Computed values

| crystal | space group | system | functional | remark | result |
|---|---|---|---|---|---|
| Mg₃OSc₆ | R-3m | neutral vacant Sc site (site 2 of 2), calculated in a cell of 40 atoms | HSE | - | near-Fermi-level density of states (DOS, window half-width ≈ 0.4 eV) 0.817 states/eV per atom |
| Al₂La₂Se | R-3m | - | r²SCAN | - | near-Fermi-level density of states (DOS, window half-width ≈ 0.2 eV) 0.418 states/eV per atom |
| Co₂Fe₃Ni (11-20) surface | P3m1 | 4.9 Å thick layer | HISS | not the ground state | computed E_g 0.00 eV |
| CMoTi | - | (110)-oriented film, thickness ~8 Å, Zr replacing the outermost Ti atoms | GGA-PBEsol | - | WF 3.08 eV |
| Ti4C3As | P63/mmc | B substituting for C (site 1 of 2), 16.7% B | r²SCAN | - | cell parameter a 3.155 Å; lattice parameter c 22.05 Å; average bond length at the dopant site (6 nearest neighbors) 2.250 Å; ΔV_atom/V_atom 1.482 % |
| BaCuSF (barium copper sulfur fluoride) | P4/nmm | (100) surface, 8.1 Å thick layer | HSE | - | mean nearest-neighbor separation 2.408 Å; z_max − z_min of the slab's atomic positions 6.658 Å; minimum distance between any two atoms 2.266 Å |
| Au₅SnY₆ | Cmmm | - | r²SCAN | - | cell parameter a 5.097 Å; b-axis lattice constant 15.33 Å; lattice parameter c 7.280 Å |
| ClH₂HgN | Pmma | free-standing 2D crystal, 2L | HSE06+D3 | - | vertical distance between the top and bottom atoms 10.42 Å; mean interlayer distance 4.691 Å |
| AuMg₃Pd₂Y₃ | P-62m | - | mBEEF | doubtful: it includes the strain energy of another functional's geometry | heat of formation -0.81 eV per atom |
| Ag₉Sr₃Zn₂ | Immm | - | PET-OMAD-S (machine-learned potential) | - | bulk modulus 60 GPa |
| Ag₃Cu₃P₂S₈ | P1 | - | HSE | - | cell parameter a 6.296 Å; b-axis lattice constant 6.428 Å; lattice parameter c 7.756 Å |
| Fe2PtNi | I-4m2 | (100) surface, 3.7 Å film | HSE | - | total magnetic moment per atom 2.05 μB/atom |